beta-Sn (+3% biaxial strain in (001), no Poisson relaxation) was studied in CHGNet 0.3.0 (machine-learned potential), where its elastic strain energy equals 11.79 meV/atom and its average of the two in-plane principal stresses (tension taken as positive) equals 1.950 GPa.

Within HSE06@PBE, zincblende GaAs in F-43m (at p = 4 GPa) is found to have a calculated minimum vertical band gap of 1.355 eV. In experiments on GaAs (zincblende, F-43m) at ambient pressure, the band gap is 1.43 eV.

Within DFT-PBEsol, ordered Sn0.25Si0.25Ge0.5 in Pmm2 (biaxial ε_∥ = -3%, (010) plane) is found to have an elastic strain energy of 19.57 meV/atom and an average of the two in-plane principal stresses (tension taken as positive) of -4.111 GPa.

RbInClBr in P4mm was studied in DFT-PBEsol, where its minimum optical phonon frequency ω_min at the Γ point (imaginary modes negative) equals -30.64 1/cm.

ordered Si0.5Sn0.5 in R-3m (biaxial ε_∥ = +2%, (11-20) plane) was studied in PET-OMat-S (machine-learned potential) (remark: without LO-TO splitting), where its highest optical phonon frequency at Γ equals 413 1/cm.

VMoS2Se2 in P3m1 (biaxial ε_∥ = -0.75%, (0001) plane) was studied in PBE+D3(BJ), where its net magnetic moment μ equals 0.13 μB/atom.

Within DFT-PBEsol, potassium lithium telluride (KLiTe) in P4/nmm (biaxial ε_∥ = +1.5%, (001) plane) is found to have a strain perpendicular to the (001) plane of -1.338 %.

hexagonal GdH3O3 (+1% biaxial strain in (0001), no Poisson relaxation) was studied in DFT-PBE, where its average distance from each atom to its closest neighbor equals 1.187 Å, its shortest bond length from Gd to its first coordination sphere equals 2.468 Å and its longest Gd–X distance (X = first-shell neighbor) equals 2.820 Å.